transition-state theory on rev-vdW-DF2//r²SCAN+rVV10 predicts that the reaction O-H* + HfCl4 → O-HfCl3* + HCl at a full inhibitor layer of butanoic acid (bound by nPrCOOH + OH* → C4H7O2* + H2O; 5.0 per nm²) on amorphous HfO2 with 6.7 OH per nm² (1.19 nm² cell, gas at 10 Pa) (remark: not checked against measurements; a lower path may exist; from a constrained structure, not a true saddle; one patch of a glass that a learned potential made; with estimated vibrations) has a log10[k(250 °C)/s⁻¹] for the adsorbed precursor state reacting of -20.2.
transition-state theory on rev-vdW-DF2//r²SCAN+rVV10 predicts that the reaction [C4H9S]* + AlH3(NMe3) → H* + [C4H9S]AlH2(NMe3) (AlH3(NMe3) = trihydrido(trimethylamine)aluminium) at a full inhibitor layer of butanethiol (bound by BuSH → C4H9S* + ½ H2; 5.7 per nm²) on clean Ru(0001) (A = 1.57 nm², P = 10 Pa) (remark: not checked against measurements; from a constrained structure, not a true saddle; other bonds change too; the top may be a constrained point on the way into the layer; with estimated vibrations) has a log10[k(250 °C)/s⁻¹] for the adsorbed precursor state reacting of -12.6.
transition-state theory on rev-vdW-DF2//r²SCAN+rVV10 gives the reaction O-H* + SiH(NMe2)3 → O-SiH(NMe2)2* + HNMe2 (SiH(NMe2)3 = tris(dimethylamino)silane) at a full inhibitor layer of (dimethylamino)trimethylsilane (bound by SiMe3(NMe2) + H* → SiC3H9* + C2H7N; 0.7 per nm²) on methylated amorphous SiO2 (a model of SiOCH), with 2.8 Si-CH3 and 1.4 OH per nm² (1.45 nm² cell, gas at 10 Pa) (remark: not checked against measurements; one patch of a glass that a learned potential made; the slab may have a lower form; with estimated vibrations) a log10[k(250 °C)/s⁻¹] for the adsorbed precursor state reacting of -8.5.
transition-state theory on optB88-vdW//r²SCAN+rVV10 predicts that the reaction MoCp2H2 → MoH(C5H5)2* + H* (MoCp2H2 = bis(cyclopentadienyl)dihydridomolybdenum) at a full inhibitor layer of butanethiol (bound by BuSH → C4H9S* + ½ H2; 6.1 per nm²), less one molecule per cell, on clean W(110) (A = 1.48 nm², P = 10 Pa) (remark: not checked against measurements; from a constrained structure, not a true saddle; other bonds change too; the inhibitors move aside, over an unknown barrier; the reference layer relaxed to a lower form; the top may be a constrained point on the way into the layer; with estimated vibrations) has a log10[k(250 °C)/s⁻¹] for the adsorbed precursor state reacting of -7.4.